A complex of Hf-site Zr and a missing O atom (Zr_Hf–v_O) in ferroelectric orthorhombic HfO2 (charge +1, spin 1/2, on the O site with 3 Hf at a mean 2.10 Å, about C1 symmetry, nucleus: O with 3 Hf at 2.13 to 2.27 Å and 1 Zr at 2.16 Å, 2.16 Å from the atom with the most spin) was studied in r2SCAN on HSE06 geometries (remark: the electron may be partly the host's own), where its nuclear quadrupole coupling constant of ¹⁷O equals -1.24 MHz and its net spin within the atom's Voronoi cell equals 0.015 electrons. Within DD-r2SCAN + one-dimensional multiphonon theory with HSE06 coupling, a complex of a substitutional Pt atom and a substitutional Se atom (Pt_Si–Se_Si) in Si (total magnetization (μB): 0 for q = +2, 1 for q = +1) (remark: such values missed their lab check badly, and real capture can be far faster) is found to have a direct MPE hole capture cross section at room temperature (initial charge +1) of 1.7e-16 cm². A PKA on the As sublattice of InGaAs2 (CuAu-ordered zinc blende, struck atom bonded to 2 Ga and 2 In, 144-atom supercell at 0 K, kick along [-1 0.25 0.08], 41° off the nearest bond, aimed 1.6 Å wide of the Ga atom 1.9 Å ahead, single trajectory following a 17.2 eV recoil) was studied in r2SCAN molecular dynamics, where its displacement of the primary knock-on atom from its lattice site at 677.07 fs equals 4.10 Å. Cd on Sn's site in rutile SnO2 (P42/mnm) (in its lowest form at each charge) was studied in HSE (remark: not checked against measurements), where its V_rel (q = 0) equals 4.0 Å³. Within r²SCAN, an O atom (bonded to 2 In and 2 Zn; 3.74 Å from the defect) at interstitial H (charge -1; as a hydroxyl; nearest metals Zn at 2.5 Å, Zn at 2.6 Å, In at 2.7 Å, In at 2.7 Å and In at 2.8 Å) in a-InZnO (In:Zn = 5:1) (remark: not checked against measurements; a learned potential made the glass; it may ionize in a larger cell; metals trap two of the electrons, and in HSE06 such forms are almost never as stable as charge +1; without the cell's charged background, about 0.2 eV higher per unit of positive charge; with the core hole its sign may differ) is found to have a ΔE_B(O 1s, initial state) with respect to the pristine-film O average of 0.57 eV and a defect-induced initial-state shift in the O 1s binding energy of the same atom of -0.02 eV. Rh on Ti's site in tetragonal SrTiO3 (I4/mcm) (net spin 1 μB at charge 0 and 0 μB at charge -1) was studied in r²SCAN (remark: the carrier changes its orbital on the way; depends on the cell's size; may include a distortion of the host itself; such barriers missed their lab check, and real ones can be far lower), where its classical electron-capture energy barrier from the crossing of the configuration-coordinate curves, initial charge 0 equals 0.24 eV, its Marcus-theory energy barrier to electron capture, initial charge 0 equals 0.23 eV and its hole capture barrier from Marcus theory (initial charge state -1) equals 0.00 eV. Within harmonic transition-state theory on rev-vdW-DF2, the reaction Mo(PhEt)2* + O* → Mo(cyclo[C(CHCH3)CHCHCHCHCH])(PhEt)* + OH* on Mo(321) precovered with 7.8 O per nm² (1.67 nm² cell, PhEt: ethylbenzene) (remark: this method missed its lab check on clean surfaces' barriers; a pose with a barely broken bond is lower; an adsorbate's ring lies on the surface, and has nearly left its metal; an adsorbed state may be short-lived; the layer rearranges into a higher form than its reference, and a lower one may exist; the barrier may be far too high, as the path may not begin at the reactant's lowest pose; only an estimate, as no saddle converged; may be too fast, as any rise to the separated fragments isn't counted) is found to have a log₁₀(k_1/s⁻¹), forward step, per site with θ = 1 for each adsorbed reactant, T = 200 °C of -6.8, a log₁₀(k_1/s⁻¹), forward step, per site with θ = 1 for each adsorbed reactant, T = 300 °C of -3.4 and a log₁₀(k_1/s⁻¹), forward step, per site with θ = 1 for each adsorbed reactant, T = 400 °C of -1.0. Within GGA-PBEsol, hexagonal WC (P-6m2) (WC-type, (10-10)[0001] shear, other stress components relaxed) (remark: not checked against measurements) is found to have a shear strain (engineering) at peak stress of 15.2 %. Ba-site Ni (Ni_Ba) in rhombohedral BaTiO3 was studied in HSE, where its minimum Ni–O interatomic distance in charge state -1 equals 2.06 Å, its distance of the Ni atom from the lattice site, charge -1 equals 1.43 Å, its minimum Ni–O interatomic distance in charge state -2 equals 2.05 Å and its distance of the Ni atom from the lattice site, charge -2 equals 1.41 Å. Within r²SCAN, vacancy-assisted Ca migration in cubic OsAl (Pm-3m) (substituting for Al, as a complex with a vacant Al site) (remark: this method missed its lab check; an upper bound) is found to have an extrinsic diffusion activation energy (fixed vacancy concentration) of 3.79 eV. Within harmonic transition-state theory on r2SCAN+rVV10//rev-vdW-DF2, the reaction Cu(iPr-amd)* + H* → Cu* + HiPr-amd* on Al/Cu-terminated θ-CuAl2(101) (HiPr-amd: N,N'-diisopropylacetamidine, iPr-amd: N,N'-diisopropylacetamidinate) (remark: the same calculation in rev-vdW-DF2 missed its lab check on barriers) is found to have a log₁₀(k_1/s⁻¹), forward step, per site with θ = 1 for each adsorbed reactant, T = 200 °C of -3.4, a log₁₀(k_1/s⁻¹), forward step, per site with θ = 1 for each adsorbed reactant, T = 300 °C of -0.4, a log₁₀(k_1/s⁻¹), forward step, per site with θ = 1 for each adsorbed reactant, T = 400 °C of 1.7 and a log10 of the backward rate constant in site⁻¹ s⁻¹ at 300 °C and unit coverages of 4.5. Within PBEsol on r2SCAN+rVV10 geometries, a free-standing (010) slab of polar orthorhombic (Pca21) Hf0.5Zr0.5O2 with 6 cation layers (polar axis c, Hf and Zr in alternate planes, 2×1 cell, bare, doped with 1 Ge for Hf per 53 Å² cell, dopants in the middle layers) (remark: not checked against measurements) is found to have a Ge doping energy ΔE with uptake of GeO2 (rutile) and release of HfO2 (monoclinic) of 0.277 eV per Ge and a magnitude of the dopant-induced change in the vacuum potential step across the slab of 0.23 eV. Within HSE06 on r2SCAN geometries, an O atom (bonded to 2 In and 2 Ga; 2.44 Å from the defect) at an O vacancy (charge 0; the missing O was bonded to 1 In and 2 Ga; nearest metals Ga at 1.5 Å, In at 1.5 Å, Ga at 2.5 Å, Ga at 3.3 Å and In at 3.4 Å) in a-InGaO (In:Ga = 1:2) (remark: such values missed their lab check; a learned potential made the glass) is found to have a ¹⁷O QCC (C_Q) of 2.89 MHz. HCHO* → CH2* + O* on Ru(0001) with 1.9 chd per nm² (1.59 nm² cell, chd: 1,3-cyclohexadiene) was studied in harmonic transition-state theory on rev-vdW-DF2 (remark: this method missed its lab check on clean surfaces' barriers; any barrier to entering the layer is left out), where its log10 of the probability of reaction per impinging gas molecule at 300 °C, provided the layer does not block it equals 0.0. Within CCSD(T) with measured sublimation enthalpies, the reaction Al(CH3)3(g) + 1/3 [CuCl]3(g) → Cu(s) + Al(CH3)2Cl(g) + CH3(g) is found to have a change in enthalpy on reaction, ΔH, at 298 K of 0.57 eV. The band of the O-H stretch of weakly hydrogen-bonded OH bonded to Si (one mode per cell) at the reacting site before the step O-SiMe3* + SiH2(NEt2)2 → O-SiH2(NEt2)* + SiMe3(NEt2) (earlier: SiMe3(NMe2) binds at O-H and loses NMe2 as HNMe2) on α-cristobalite SiO2(101) with 4.9 single silanols per nm² (1.6 nm² cell) was studied in r2SCAN+rVV10 (remark: not checked against measurements), where its out-of-plane IR intensity per cell equals 17 km/mol. Within r2SCAN-D4/SMD//B3LYP-D4 with no outer waters and a literature proton hydration energy, the aqueous-phase conversion of [Co(C10H13N2O8)(H2O)]⁻ to [Co(C10H12N2O8)(H2O)]²⁻ with release of H⁺ (ligand, in any protonation state: ethylenediaminetetraacetate) (remark: the same calculation in ωB97M-V/SMD missed its lab check; the method's mean absolute error on like measurements is 4.0 log units) is found to have an acid dissociation constant (pKa) at 25 °C of 2.9. iodine-doped 2H-WS2 (P63/mmc) at a doping concentration of 2.3×10²¹ cm⁻³ (6.25% of S sites) (neutral dopants periodically arranged in the layered bulk, cell fixed to the undoped r2SCAN+rVV10 one, spin-orbit interaction omitted) was studied in LAK on r2SCAN+rVV10 geometries (remark: not checked against measurements; one dopant per cell can't show mixed charge states), where its free electrons per dopant equals 1. Within HSE, Ga_As near the interface of Al2O3-capped, cation-terminated In0.5Ga0.5As(001) (0.7 Å deep in In0.5Ga0.5As from its bottom cation-terminated (001) interface with Al2O3 (interface 2), site with 2 Ga and 2 In nearest neighbors) (remark: one site in one model; the defect moves or rebonds away from this site; this method missed its lab check) is found to have a Fermi contact coupling of 69Ga at the atom carrying the most spin, charge state +1 of 497.7 MHz. Within BEEF-vdW on rev-vdW-DF2 geometries, an ordered monolayer of the thiol C11H24S (R-SH → RS* + ½ H2, R = undecyl) on Rh(111) (clean surface) (packing density 4.6 molecules/nm², 2 per supercell) (remark: this kind of calculation missed its lab check; such changes were mostly too negative) is found to have a ΔΦ of -1.54 eV. Sb on Hf's site in HfZrO4 (Pc) (polar orthorhombic phase, Hf and Zr in alternate (001) planes, charge 0, spin 1/2, about C1 symmetry, nucleus: O with 2 Zr at 2.11 to 2.23 Å, 1 Hf at 2.19 Å and 1 Sb at 2.33 Å, 2.33 Å from the atom with the most spin) was studied in HSE (remark: this charge is never the stable one), where its isotropic part of the ¹⁷O hyperfine tensor equals -52.5 MHz, its anisotropic ¹⁷O hyperfine coupling constant b (A∥ = a + 2b) equals -14.6 MHz, its nuclear quadrupole coupling constant of ¹⁷O equals -2.18 MHz, its quadrupolar asymmetry parameter η_Q equals 0.13, its net spin within the atom's Voronoi cell equals 0.099 electrons and its atomic s spin population ρ_s (PAW sphere) equals 0.006 electrons. One impact of a neutral 15 eV Ar atom on chlorine-terminated Si0.5Ge0.5 (100) in the 2×1 reconstruction with singly capped dimer atoms (normally incident, offset 0.1 Å from the centre of the widest interatomic gap at the top, straight-line path 1.85 Å from one Ge 1.2 Å below the top and 0.23 Å from a second Ge 2.5 Å below the top, T_s = 0 K, at maximum projectile force) was studied in r²SCAN (remark: not checked against measurements; one trajectory, not a mean), where its E_pot relative to the resting slab plus the isolated projectile equals 11.19 eV. Within r2SCAN on HSE06 geometries, Si-site Re (Re_Si) in 4H-SiC (4H polytype, charge +2, spin 1/2, on the quasi-cubic site of Si, about C1 symmetry, nucleus: Re with 4 C at 1.94 to 1.95 Å, part of the defect and with the most spin) is found to have a net spin within the atom's Voronoi cell of 0.684 electrons. Within r²SCAN, Ti-site Cr (Cr_Ti) in anatase TiO2 (I41/amd) (total magnetization (μB): 1 for q = +3, 2 for q = +2) (remark: the same atoms are lower as another defect; the spin is unsure; a lower electronic state was found; the carrier changes its orbital on the way; the host also self-traps holes; such barriers missed their lab check, and real ones can be far lower) is found to have a ΔE_b for hole capture, q = +2 (classical, from potential energy curves along the configuration coordinate) of 0.03 eV and a hole capture barrier from Marcus theory (initial charge state +2) of 0.04 eV.